Computed values

Mg2ZnO3 (space group Immm, no. 71), +1.5% (001) biaxial strain by DFT-PBEsol => lowest ω_opt(Γ) (< 0 if imaginary) 156.5 cm-1, ε∞ (isotropic average) 3.835, long-wavelength refractive index n∞ averaged over polarisation directions 1.958
ordered Si0.75Sn0.25 (space group P-4m2, no. 115), -1.6% (001) biaxial strain by DFT (r2SCAN) => lowest ω_opt(Γ) (< 0 if imaginary) 103.5 cm-1
IrRhAl2 (space group P4/mmm, no. 123) by PET-OMat-S (machine-learned potential) => lowest ω_opt(Γ) (< 0 if imaginary) 119.0 cm-1
fluorite MgF2, uniaxial [110] strain of -3% by vdW-DF-cx => lowest ω_opt(Γ) (< 0 if imaginary) 256.3 cm-1
BeCd2HgS4 (space group Pmm2, no. 25) by MACE-MPA-0+D3(BJ) (machine-learned potential) => lowest ω_opt(Γ) (< 0 if imaginary) 26.67 cm-1
PbSiGe2 (space group P3m1, no. 156) by MACE-MPA-0 (machine-learned potential) => lowest ω_opt(Γ) (< 0 if imaginary) 30.09 cm-1
ordered Sb2S0.5Te2.5 (space group Pm, no. 6) by PET-OMAD-S+D3(BJ) (machine-learned potential) => lowest ω_opt(Γ) (< 0 if imaginary) 46.82 cm-1
ordered Ta0.5Nb0.5Co3 (space group P4/mmm, no. 123) by MACE-MPA-0 (machine-learned potential) => lowest ω_opt(Γ) (< 0 if imaginary) 120.4 cm-1
AuGaCl4 (space group C2/m) by MACE-MPA-0+D3(BJ) (machine-learned potential) => lowest ω_opt(Γ) (< 0 if imaginary) -36.21 cm-1
ordered Ge1.5Si1.5N4 (space group R-3m, no. 166) by SevenNet-0 (machine-learned potential) => lowest ω_opt(Γ) (< 0 if imaginary) 140.2 cm-1
LiCaHSnO4 (space group P2_1, no. 4) by MACE-MPA-0+D3(BJ) (machine-learned potential) => lowest ω_opt(Γ) (< 0 if imaginary) 97.70 cm-1
MoSeTe (space group P-3m1, no. 164), +1% (0001) biaxial strain by PET-OMAD-S+D3(BJ) (machine-learned potential) => lowest ω_opt(Γ) (< 0 if imaginary) 34.02 cm-1
SnGe2C (space group P3m1, no. 156) by DFT (LDA) => lowest ω_opt(Γ) (< 0 if imaginary) 42.37 cm-1
ordered Hf0.5Zr0.5Se2 (space group I-4m2, no. 119) by DFT-PBEsol => lowest ω_opt(Γ) (< 0 if imaginary) -52.75 cm-1
ordered BeSe0.75S0.25 (space group P-43m, no. 215) by DFT (LDA) (remark: doubtful) => lowest ω_opt(Γ) (< 0 if imaginary) 141.6 cm-1
ZrTa (space group P-3m1, no. 164) by DFT-PBE => lowest ω_opt(Γ) (< 0 if imaginary) -85.24 cm-1
Bi2Te2S (space group R-3m, no. 166), +3.6% (0001) biaxial strain, out-of-plane dimension fixed by PBEsol+D3(BJ) => lowest ω_opt(Γ) (< 0 if imaginary) 39.71 cm-1
L12 Pd3Au (space group Pm-3m) by RPBE => lowest ω_opt(Γ) (< 0 if imaginary) 111.2 cm-1
CSi15 (space group Amm2, no. 38) by PET-OMAD-S (machine-learned potential) => lowest ω_opt(Γ) (< 0 if imaginary) 102.6 cm-1
FeSe (space group P4/nmm, no. 129), uniaxial [110] strain of +3% by optB88-vdW (remark: doubtful) => lowest ω_opt(Γ) (< 0 if imaginary) 143.7 cm-1
SnSeTe, sheet, +1.2% biaxial strain in its plane by DFT (r2SCAN) => lowest ω_opt(Γ) (< 0 if imaginary) 86.45 cm-1
Zn2TeS (space group P-4m2) by BLYP => lowest ω_opt(Γ) (< 0 if imaginary) 61.39 cm-1
Hf3MoN4 (space group Cmmm, no. 65) by PET-OMat-S (machine-learned potential) => lowest ω_opt(Γ) (< 0 if imaginary) -84.10 cm-1
stannite-type Cu2HgSiTe4 by DFT-PBEsol => lowest ω_opt(Γ) (< 0 if imaginary) 34.91 cm-1
GeSe2 (space group I-42d, no. 122), uniaxially strained by +4.5% along [001], zero transverse strain by DFT-PBE => lowest ω_opt(Γ) (< 0 if imaginary) 44.00 cm-1
Pb4ZnSe5 (space group I4/mmm, no. 139) by GFN1-xTB (tight binding) => lowest ω_opt(Γ) (< 0 if imaginary) 22.22 cm-1
hexagonal GaInO3 (space group P6_3/mmc, no. 194) by DFT (r2SCAN) => lowest ω_opt(Γ) (< 0 if imaginary) 86.70 cm-1, ε∞ (isotropic average) 4.093, long-wavelength refractive index n∞ averaged over polarisation directions 2.023
SiPCl (space group Ima2) by PET-MAD-S 1.6+D3(BJ) (machine-learned potential) (remark: doubtful: it relaxed to a cell whose proportions differ from the given one's by over 8%) => lowest ω_opt(Γ) (< 0 if imaginary) 74.91 cm-1
Bi2Se3, nanosheet by PET-OMat-S (machine-learned potential) => lowest ω_opt(Γ) (< 0 if imaginary) 37.38 cm-1
Pb2BiNbO6 (space group Pmm2, no. 25) by SevenNet-0 (machine-learned potential) => lowest ω_opt(Γ) (< 0 if imaginary) -120.4 cm-1
NbRuCoAl (space group P4mm, no. 99), -0.8% (001) biaxial strain by DFT-PBEsol => lowest ω_opt(Γ) (< 0 if imaginary) 165.7 cm-1
InGaAlSb3 (space group Imm2, no. 44), +1% (100) biaxial strain by DFT-PBEsol => lowest ω_opt(Γ) (< 0 if imaginary) 42.27 cm-1